Crystal, System, Theory, Remark, Result
silicon dangling bond back-bonded to three silicon atoms near the interface of Al₂O₃ with Si(001), "0.9 Å into the Si from interface 1, the upper (001) face of Si against Al2O3, total charge 0, reaction: Si-H → bare Si + H in a nearby bond", r²SCAN + harmonic transition-state theory, one path at one site in one model; only H's modes are counted; no tunnelling; the same calculation in HSE06 missed its lab check, forward H/D kinetic isotope effect at 125 °C 2.0; forward H/D kinetic isotope effect at 400 °C 1.7
O vacancy close to the Ge(001)/GeO₂ interface, "0.6 Å into the amorphous GeO2 from interface 1, total charge 0, reaction: Ge-Ge + H2O → Ge-OH + H-Ge", r²SCAN + harmonic transition-state theory, "one path at one site in one model; an end point may not be fully relaxed; may include a change elsewhere in the stack; the path dips below its start; only H's modes are counted, with one too many at the saddle; no tunnelling; not checked against measurements", forward H/D kinetic isotope effect at 125 °C 1.2; forward H/D kinetic isotope effect at 400 °C 1.1
a C dangling bond (backed by three Si) near the interface of SiO2 on the polar faces of 4H-SiC, "0.8 Å into the 4H-SiC from interface 2, the C face, (000-1), of 4H-SiC against SiO2, total charge 0, reaction: C-H + H′2 → C-H′ + HH′", r²SCAN + harmonic transition-state theory, "one path at one site in one model; only H's modes are counted, with one too many at the saddle; no tunnelling; the same calculation in HSE06 missed its lab check", "forward H/D kinetic isotope effect at 125 °C 0.8; forward H/D kinetic isotope effect at 400 °C 1.0; kinetic isotope effect on the reverse rate constant, kH/kD, at 125 °C 0.8; kinetic isotope effect on the reverse rate constant, kH/kD, at 400 °C 1.0"
regular Al–O bond near the a-Al₂O₃/bixbyite In₂O₃(001) interface, "0.4 Å into the amorphous Al2O3 from interface 1, total charge 0, reaction: Al-O + H2O → Al-OH + H-O", r²SCAN + harmonic transition-state theory, "one path at one site in one model; the bonds that change differ from those named; only H's modes are counted, with one too many at the saddle; no tunnelling; not checked against measurements", "forward H/D kinetic isotope effect at 125 °C 2.0; forward H/D kinetic isotope effect at 400 °C 1.4; kinetic isotope effect on the reverse rate constant, kH/kD, at 125 °C 2.2; kinetic isotope effect on the reverse rate constant, kH/kD, at 400 °C 1.6"
V_O defect in the interface region of a-SiO₂ on a-InGaZnO₄, "0.3 Å into the amorphous SiO2 from interface 1, total charge +2, reaction: H in the O vacancy + H on a nearby anion → the vacancy + H2", r²SCAN + harmonic transition-state theory, one path at one site in one model; the H2 is bound to the site; a doubtful saddle; no saddle lies above both ends; only H's modes are counted; no tunnelling; not checked against measurements, forward H/D kinetic isotope effect at 125 °C 2.2; forward H/D kinetic isotope effect at 400 °C 1.4
gallium dangling bond back-bonded to three nitrogen atoms near the interface of SiO₂ on polar GaN faces, "0.7 Å into the GaN from interface 1, the Ga face, (0001), of GaN against SiO2, total charge 0, reaction: Ga• + H2O → Ga-OH + H", r²SCAN + harmonic transition-state theory, "one path at one site in one model; the released atom ends up bonded, not free; more than one step, with one saddle converged; only H's modes are counted, with one too many at the saddle; no tunnelling; not checked against measurements", forward H/D kinetic isotope effect at 125 °C 3.2; forward H/D kinetic isotope effect at 400 °C 1.7
"dangling bond on a Si atom back-bonded to three Si, near the interface between SiO₂ and Si-strained Si₀.₇₅Ge₀.₂₅(001)", "0.8 Å into the Si0.75Ge0.25 from interface 2, total charge -1, reaction: Si-H → H in one of that atom's back bonds", r²SCAN + harmonic transition-state theory, "one path at one site in one model; a carrier stays in the bands, so the reacting atoms have another charge; only H's modes are counted; no tunnelling; the same calculation in HSE06 missed its lab check", "forward H/D kinetic isotope effect at 125 °C 1.8; forward H/D kinetic isotope effect at 400 °C 1.6; kinetic isotope effect on the reverse rate constant, kH/kD, at 125 °C 1.5; kinetic isotope effect on the reverse rate constant, kH/kD, at 400 °C 1.4"
regular network O atom close to the interface of amorphous HfO₂ on amorphous In₃GaZn₂O₈, "1.1 Å into the amorphous HfO2 from interface 1, total charge +1, reaction: O-H → H on another O, sought towards the channel's middle", r²SCAN + harmonic transition-state theory, one path at one site in one model; an end point may not be fully relaxed; only H's modes are counted; no tunnelling; not checked against measurements, "forward H/D kinetic isotope effect at 125 °C 3.7; forward H/D kinetic isotope effect at 400 °C 2.4; kinetic isotope effect on the reverse rate constant, kH/kD, at 125 °C 3.6; kinetic isotope effect on the reverse rate constant, kH/kD, at 400 °C 2.4"
O₂Si-back-bonded Si dangling bond near the SiO₂/Si(111) interface, "1.4 Å into the amorphous SiO2 from interface 1, total charge 0, reaction: Si• + NH3 → Si-NH2 + H", r²SCAN + harmonic transition-state theory, "one path at one site in one model; the released atom ends up bonded, not free; an end point may not be fully relaxed; more than one step, with one saddle converged; only H's modes are counted, with one too many at the saddle; no tunnelling; not checked against measurements", forward H/D kinetic isotope effect at 125 °C 1.0; forward H/D kinetic isotope effect at 400 °C 1.0
normal Si-Si bond near the interface between SiO₂ and Si₀.₅Ge₀.₅(001) strained to the Si lattice constant, "1.6 Å into the Si0.5Ge0.5 from interface 1, total charge +1, reaction: Si-H-Si → Si-Si + H on a nearby anion", r²SCAN + harmonic transition-state theory, one path at one site in one model; only H's modes are counted; no tunnelling; not checked against measurements, forward H/D kinetic isotope effect at 125 °C 2.2; forward H/D kinetic isotope effect at 400 °C 1.7
V_O defect in the interface region of a-HfO₂ on a-InGa₃Zn₂O₈, "6.3 Å into the amorphous InGa3Zn2O8 from interface 1, total charge +2, reaction: H in the O vacancy + H on a nearby anion → the vacancy + H2", r²SCAN + harmonic transition-state theory, one path at one site in one model; the H2 is bound to the site; a doubtful saddle; no saddle lies above both ends; only H's modes are counted; no tunnelling; not checked against measurements, forward H/D kinetic isotope effect at 125 °C 1.9; forward H/D kinetic isotope effect at 400 °C 1.3
V_O defect in the interface region of a-Al₂O₃ on a-In₃GaZn₂O₈, "1.7 Å into the amorphous In3GaZn2O8 from interface 2, total charge +2, reaction: H in the O vacancy + H on a nearby anion → the vacancy + H2", r²SCAN + harmonic transition-state theory, "one path at one site in one model; may include a change elsewhere in the stack; only H's modes are counted, with one too many at the saddle; no tunnelling; not checked against measurements", forward H/D kinetic isotope effect at 125 °C 1.7; forward H/D kinetic isotope effect at 400 °C 1.3
O-vacancy center near the dielectric/semiconductor interface of HfO₂/SiO₂/s-Si₀.₇₅Ge₀.₂₅(001) (strained to Si), "1.2 Å into the amorphous SiO2 from interface 1, the upper (001) face of Si0.75Ge0.25 against SiO2, total charge +1, reaction: among the atoms of Si-H-Si, a step that breaks Si-H and forms O-H", r²SCAN + harmonic transition-state theory, one path at one site in one model; a more direct path may be much lower; only H's modes are counted; no tunnelling; not checked against measurements, forward H/D kinetic isotope effect at 125 °C 2.4; forward H/D kinetic isotope effect at 400 °C 1.8
a Si dangling bond (backed by three Si) near the interface of Si2N2O on Si(001), "1.0 Å into the Si from interface 2, total charge -1, reaction: Si-H → H in one of that atom's back bonds", r²SCAN + harmonic transition-state theory, "one path at one site in one model; a carrier stays in the bands, so the reacting atoms have another charge; only H's modes are counted; no tunnelling; the same calculation in HSE06 missed its lab check", "forward H/D kinetic isotope effect at 125 °C 1.9; forward H/D kinetic isotope effect at 400 °C 1.6; kinetic isotope effect on the reverse rate constant, kH/kD, at 125 °C 1.4; kinetic isotope effect on the reverse rate constant, kH/kD, at 400 °C 1.4"
regular network O atom close to the interface of amorphous HfO₂ on amorphous InGaZnO₄, "1.8 Å into the amorphous HfO2 from interface 1, total charge +1, reaction: O-H → H on another O, sought towards the channel's middle", r²SCAN + harmonic transition-state theory, one path at one site in one model; only H's modes are counted; no tunnelling; not checked against measurements, "forward H/D kinetic isotope effect at 125 °C 3.7; forward H/D kinetic isotope effect at 400 °C 2.3; kinetic isotope effect on the reverse rate constant, kH/kD, at 125 °C 3.9; kinetic isotope effect on the reverse rate constant, kH/kD, at 400 °C 2.4"
single oxygen vacancy near the interface between (100)-oriented orthorhombic Hf₀.₅Zr₀.₅O₂ and the amorphous SiO₂ beneath it, "5.0 Å into the amorphous SiO2 from interface 1, total charge 0, reaction: Si-Si + H2O → Si-OH + H-Si", r²SCAN + harmonic transition-state theory, "one path at one site in one model; may include a change elsewhere in the stack; the start differs between HSE06 and r2SCAN; only H's modes are counted, with one too many at the saddle; no tunnelling; not checked against measurements", forward H/D kinetic isotope effect at 125 °C 1.7; forward H/D kinetic isotope effect at 400 °C 1.4
N(Si)2 dangling-bond defect near the interfaces of Si₃N₄ with the polar faces of GaN, "5.2 Å into the amorphous Si3N4 from interface 1, the Ga face, (0001), of GaN against Si3N4, total charge 0, reaction: N• + H2 → N-H + H", r²SCAN + harmonic transition-state theory, one path at one site in one model; only H's modes are counted; no tunnelling; not checked against measurements, "forward H/D kinetic isotope effect at 125 °C 3.6; forward H/D kinetic isotope effect at 400 °C 2.5; kinetic isotope effect on the reverse rate constant, kH/kD, at 125 °C 2.5; kinetic isotope effect on the reverse rate constant, kH/kD, at 400 °C 1.9"
an O vacancy near the interface of amorphous HfO2 on amorphous InGaZn4O7, "6.6 Å into the amorphous InGaZn4O7 from interface 2, total charge +2, reaction: H in the O vacancy + H on a nearby anion → the vacancy + H2", r²SCAN + harmonic transition-state theory, one path at one site in one model; only H's modes are counted; no tunnelling; not checked against measurements, "forward H/D kinetic isotope effect at 125 °C 2.5; forward H/D kinetic isotope effect at 400 °C 1.9; kinetic isotope effect on the reverse rate constant, kH/kD, at 125 °C 1.5; kinetic isotope effect on the reverse rate constant, kH/kD, at 400 °C 1.6"
regular Ga-O bonding site near the all-amorphous interface of Al₂O₃ on InGa₃Zn₂O₈, "0.9 Å into the amorphous InGa3Zn2O8 from interface 2, total charge 0, reaction: Ga-O + H2O → Ga-OH + H-O", r²SCAN + harmonic transition-state theory, "one path at one site in one model; the reactants have a lower arrangement; only H's modes are counted, with one too many at the saddle; no tunnelling; not checked against measurements", forward H/D kinetic isotope effect at 125 °C 1.3; forward H/D kinetic isotope effect at 400 °C 1.1
regular Si-O bond near the interface of Si4O5N2 on Si(001), "0.7 Å into the Si from interface 1, total charge 0, reaction: Si-O + HF → Si-F + H-O", r²SCAN + harmonic transition-state theory, "one path at one site in one model; only H's modes are counted, with one too many at the saddle; no tunnelling; not checked against measurements", "forward H/D kinetic isotope effect at 125 °C 2.0; forward H/D kinetic isotope effect at 400 °C 1.4; kinetic isotope effect on the reverse rate constant, kH/kD, at 125 °C 2.5; kinetic isotope effect on the reverse rate constant, kH/kD, at 400 °C 1.6"
O vacancy near the interface of HfO₂/SiO₂ on Si(001), "0.3 Å into the Si from interface 1, the upper (001) face of Si against SiO2, total charge 0, reaction: Si-Si + NH3 → Si-NH2 + H-Si", r²SCAN + harmonic transition-state theory, one path at one site in one model; only H's modes are counted; no tunnelling; not checked against measurements, "forward H/D kinetic isotope effect at 125 °C 5.3; forward H/D kinetic isotope effect at 400 °C 2.7; kinetic isotope effect on the reverse rate constant, kH/kD, at 125 °C 1.9; kinetic isotope effect on the reverse rate constant, kH/kD, at 400 °C 1.6"
regular network O atom close to the interface of amorphous Al₂O₃ on amorphous InGaZnO₄, "2.0 Å into the amorphous Al2O3 from interface 2, total charge +1, reaction: O-H → H on another O, sought towards the channel's middle", r²SCAN + harmonic transition-state theory, one path at one site in one model; only H's modes are counted; no tunnelling; not checked against measurements, forward H/D kinetic isotope effect at 125 °C 3.8; forward H/D kinetic isotope effect at 400 °C 2.4
V_O near the m-HfO₂(001)/a-SiO₂ interface, "2.2 Å into the amorphous SiO2 from interface 1, total charge +1, reaction: among the atoms of Si-H-Si, a step that breaks Hf-O, Hf-O, Si-O, Si-O and Si-H and forms Si-Si and O-H", r²SCAN + harmonic transition-state theory, one path at one site in one model; a more direct path may be much lower; may include a change elsewhere in the stack; only H's modes are counted; no tunnelling; not checked against measurements, forward H/D kinetic isotope effect at 125 °C 2.2; forward H/D kinetic isotope effect at 400 °C 1.8
near-interface oxygen vacancy in the a-Al₂O₃/SnO(001) stack, "2.7 Å into the SnO from interface 1, total charge +1, reaction: H in the O vacancy → the vacancy + H on a nearby anion", r²SCAN+rVV10 + harmonic transition-state theory, one path at one site in one model; only H's modes are counted; no tunnelling; not checked against measurements, "forward H/D kinetic isotope effect at 125 °C 1.5; forward H/D kinetic isotope effect at 400 °C 1.4; kinetic isotope effect on the reverse rate constant, kH/kD, at 125 °C 5.4; kinetic isotope effect on the reverse rate constant, kH/kD, at 400 °C 2.8"
"As DB with one Al, one Ga and one In back bond near the Al₂O₃/As-terminated In₀.₅Ga₀.₅As(001) interface", "1.0 Å into the In0.5Ga0.5As from interface 2, the lower As-terminated (001) face of In0.5Ga0.5As against Al2O3, total charge 0, reaction: As• + NH3 → As-NH2 + H", r²SCAN + harmonic transition-state theory, "one path at one site in one model; the bonds that change differ from those named; the released atom ends up bonded, not free; only H's modes are counted; no tunnelling; not checked against measurements", "forward H/D kinetic isotope effect at 125 °C 6.0; forward H/D kinetic isotope effect at 400 °C 2.9; kinetic isotope effect on the reverse rate constant, kH/kD, at 125 °C 2.3; kinetic isotope effect on the reverse rate constant, kH/kD, at 400 °C 1.8"
Ge dangling-bond defect of the Ge_2O≡Ge type near the interface of Al₂O₃ on Ge(001), "0.3 Å into the Ge from interface 2, the lower (001) face of Ge against Al2O3, total charge +1, reaction: among the atoms of Ge-H + H in a bond of the channel, a step that breaks Ge-H, Ge-H, Ge-H and O-Al and forms Ge-H, Ge-Ge and O-H", r²SCAN + harmonic transition-state theory, "one path at one site in one model; a more direct path may be much lower; more than one step, with one saddle converged; only H's modes are counted; no tunnelling; not checked against measurements", "forward H/D kinetic isotope effect at 125 °C 2.1; forward H/D kinetic isotope effect at 400 °C 1.7; kinetic isotope effect on the reverse rate constant, kH/kD, at 125 °C 5.2; kinetic isotope effect on the reverse rate constant, kH/kD, at 400 °C 2.6"
V_O defect in the interface region of a-HfO₂ on a-In₂O₃, "2.0 Å into the amorphous HfO2 from interface 1, total charge +2, reaction: H in the O vacancy + H on a nearby anion → the vacancy + H2", r²SCAN + harmonic transition-state theory, "one path at one site in one model; the H2 is bound to the site; only H's modes are counted, with one too many at the saddle; no tunnelling; not checked against measurements", forward H/D kinetic isotope effect at 125 °C 1.9; forward H/D kinetic isotope effect at 400 °C 1.4
2Ga+1Al-backed N dangling-bond trap near Si₃N₄ on polar-face Al₀.₂₅Ga₀.₇₅N, "1.0 Å into the Al0.25Ga0.75N from interface 2, the N face, (000-1), of Al0.25Ga0.75N against Si3N4, total charge 0, reaction: N-H + H′2 → N-H′ + HH′", r²SCAN + harmonic transition-state theory, "one path at one site in one model; an end point may not be fully relaxed; more than one step, with one saddle converged; only H's modes are counted; no tunnelling; not checked against measurements", forward H/D kinetic isotope effect at 125 °C 1.9; forward H/D kinetic isotope effect at 400 °C 1.9
Si dangling bond (backed by two N and one O) near the interface of SiO2 on Si3N4, "0.7 Å into the amorphous Si3N4 from interface 2, total charge 0, reaction: Si-H → bare Si + H on a nearby anion", r²SCAN + harmonic transition-state theory, "one path at one site in one model; more than one step, with one saddle converged; only H's modes are counted; no tunnelling; not checked against measurements", "forward H/D kinetic isotope effect at 125 °C 2.3; forward H/D kinetic isotope effect at 400 °C 1.8; kinetic isotope effect on the reverse rate constant, kH/kD, at 125 °C 3.9; kinetic isotope effect on the reverse rate constant, kH/kD, at 400 °C 2.4"
gallium dangling bond back-bonded to three nitrogen atoms near the interface of SiO₂ on polar Al₀.₂₅Ga₀.₇₅N faces, "0.6 Å into the Al0.25Ga0.75N from interface 1, the metal face, (0001), of Al0.25Ga0.75N against SiO2, total charge 0, reaction: Ga• + H2 → Ga-H + H", r²SCAN + harmonic transition-state theory, "one path at one site in one model; the H2 is bound to the site; the released atom ends up bonded, not free; only H's modes are counted; no tunnelling; not checked against measurements", "forward H/D kinetic isotope effect at 125 °C 4.6; forward H/D kinetic isotope effect at 400 °C 2.6; kinetic isotope effect on the reverse rate constant, kH/kD, at 125 °C 6.1; kinetic isotope effect on the reverse rate constant, kH/kD, at 400 °C 2.9"